PET-OMat-S (machine-learned potential) gives Y3Sc2Al2N7 (space group R3m, no. 160) (-1.5% (0001) biaxial strain) a mean atomic volume of 12 Å3/atom.
GLLB-SC predicts that a 2D sheet of ordered In0.5Ga0.5Se has a computed minimum direct energy gap of 3.077 eV.
In experiments on GeSe (Pnma), the formation enthalpy is -0.26066 eV/atom (298.15 K). r2SCAN gives rock-salt GeSe (space group Fm-3m) a formation energy from the elements of -0.1 eV atom⁻¹.
PBEsol predicts that ordered Mg0.5Zn0.5O (space group Pmc21, no. 26) ([100] axis strained by +2%, remaining dimensions unchanged) (remark: without LO-TO splitting) has a top zone-centre optical mode of 527 cm⁻¹.
PET-MAD-S 1.6 (machine-learned potential) predicts that In4AsN3 (space group P-43m, no. 215) ([111] axis strained uniaxially by +1.5%) has a ΔE vs. the undeformed cell of 1.897 meV/atom and a longitudinal stress in uniaxial tension (+) or compression (−) of 2.206 GPa.
PBE gives a 2D sheet of MoS2 (+2.4% in-plane biaxial strain) an average nearest-neighbor distance ⟨d_NN⟩ of 2.431 Å, a distance between the outermost atomic planes of 3.077 Å, a shortest S–X distance (X in the first shell) of 2.431 Å and a longest S–neighbour distance in the first coordination sphere of 2.431 Å.
r²SCAN+rVV10 predicts that ScInSi2O7 (space group C2) has a computed E_gap of 4.2 eV.
PBE+D3(BJ) gives AuSbS2 (space group P4mm, no. 99) (remark: doubtful) a density of states N(E) averaged over approximately E_F ± 0.2 eV of 0.254 states/eV per atom.